When rutile-phase TiO2 containing 2 La in place of Ti and 1 vacant O site per 8 formula units (lowest-energy ordering identified, epitaxial (110) film strained biaxially by 0%, P1, parent rutile axes with a ≤ b) is calculated with r2SCAN+rVV10 (remark: this method missed its lab check; the rutile cell is partly reconstructed; for one orientation of the dopants; r2SCAN+rVV10 missed a lab check of how strain shifts anatase's soft mode; undoped rutile TiO2 comes out much too soft), the frequency of the a-polarised soft phonon is 182 1/cm, the soft TO mode frequency for E ∥ b is 315 1/cm, the soft-mode wavenumber along c is 410 1/cm, the soft-mode fraction of the ionic dielectric constant along a is 0.14, the fractional soft-mode contribution to ε_ion along b is 0.11 and the soft-mode fraction of the ionic dielectric tensor component ε_ion,cc is 0.08. We ran r2SCAN+rVV10 on GdScO3 crystallized in a perovskite lattice (coherently strained (001) film, biaxial ε∥ = -2%, P21/m symmetry, referred to pseudocubic axes with b ≥ a) (remark: this method missed its lab check; r2SCAN+rVV10 missed a lab check of how strain shifts anatase's soft mode) and found that its frequency of the a-polarised soft phonon is 177 1/cm, its soft TO mode frequency for E ∥ b is 129 1/cm, its soft-mode wavenumber along c is 94 1/cm, its soft-mode fraction of the ionic dielectric constant along a is 0.21, its fractional soft-mode contribution to ε_ion along b is 0.49 and its soft-mode fraction of the ionic dielectric tensor component ε_ion,cc is 0.12. We ran DFT-LDA on a rutile cell of 8 TiO2 formula units with substitution of 1 Al for Ti and 1 F for O (lowest-energy configuration found, (110) film epitaxially strained to IrO2, space group Cm, axes of the ideal rutile cell with a ≤ b) (remark: the same calculation in r2SCAN+rVV10 missed its lab check; the cell is polar, so this may be a frozen ferroelectric's response; r2SCAN+rVV10 missed a lab check of how strain shifts anatase's soft mode; undoped rutile TiO2 comes out much too soft) and found that its frequency of the a-polarised soft phonon is 68 1/cm, its soft TO mode frequency for E ∥ b is 68 1/cm, its soft-mode wavenumber along c is 183 1/cm, its soft-mode fraction of the ionic dielectric constant along a is 0.10, its fractional soft-mode contribution to ε_ion along b is 0.10 and its soft-mode fraction of the ionic dielectric tensor component ε_ion,cc is 0.16. We ran DFT (PBEsol) on the anatase phase of TiO2 ((112) thin film, -3% in-plane biaxial strain, C2/c, ideal anatase cell setting with a ≤ b) (remark: the same calculation in r2SCAN+rVV10 missed its lab check; r2SCAN+rVV10 missed a lab check of how strain shifts anatase's soft mode) and found that its frequency of the a-polarised soft phonon is 225 1/cm, its soft TO mode frequency for E ∥ b is 225 1/cm, its soft-mode wavenumber along c is 344 1/cm, its soft-mode fraction of the ionic dielectric constant along a is 0.47, its fractional soft-mode contribution to ε_ion along b is 0.47 and its soft-mode fraction of the ionic dielectric tensor component ε_ion,cc is 0.92.